First-principles data

At the r2SCAN + SOC level, p-type conduction in rhombohedral CdInSbTe in R3m, #160 (remark: The undoped crystal's own electrons and holes change the coefficient by 10 μV/K or more up to 10¹⁸ per cm³ at 600 K and up to 10¹⁹ at 900 K, and the second set's often at heavier doping and lower temperature too. Those values, of which some even have their sign reversed, hang on the gap, and on giving electrons and holes the same relaxation time. r2SCAN usually makes a gap too narrow. HSE06 gives these bands a gap of 0.55 eV) shows a thermoelectric power at 600 K and a carrier density of 1e+18 cm⁻³ of 337 μV/K, a thermoelectric power at 600 K and a carrier density of 1e+19 cm⁻³ of 296 μV/K, a thermoelectric power at 600 K and a carrier density of 1e+20 cm⁻³ of 147 μV/K and a thermoelectric power at 600 K and a carrier density of 1e+21 cm⁻³ of 50 μV/K. At the r2SCAN + SOC level, conduction-band electrons in orthorhombic F5GaGe in Immm, #71 shows a thermoelectric power at 600 K and a carrier density of 1e+18 cm⁻³ of -637 μV/K, a thermoelectric power at 600 K and a carrier density of 1e+19 cm⁻³ of -439 μV/K, a thermoelectric power at 600 K and a carrier density of 1e+20 cm⁻³ of -247 μV/K and a thermoelectric power at 600 K and a carrier density of 1e+21 cm⁻³ of -84 μV/K. At the r2SCAN + SOC level, p-type conduction in monoclinic C6H8Cl2N2O2Zn in Pc, #7 (remark: The holes are so heavy that they may hop rather than move in bands, which the calculation assumes) shows a thermoelectric power at 600 K and a carrier density of 1e+18 cm⁻³ of 772 μV/K, a thermoelectric power at 600 K and a carrier density of 1e+19 cm⁻³ of 574 μV/K, a thermoelectric power at 600 K and a carrier density of 1e+20 cm⁻³ of 375 μV/K and a thermoelectric power at 600 K and a carrier density of 1e+21 cm⁻³ of 169 μV/K. According to r2SCAN + SOC, conduction-band electrons in rhombohedral O11Ta2W2 in R-3m, #166 has a thermoelectric power at 600 K and a carrier density of 1e+18 cm⁻³ of -566 μV/K, a thermoelectric power at 600 K and a carrier density of 1e+19 cm⁻³ of -370 μV/K, a thermoelectric power at 600 K and a carrier density of 1e+20 cm⁻³ of -187 μV/K and a thermoelectric power at 600 K and a carrier density of 1e+21 cm⁻³ of -86 μV/K.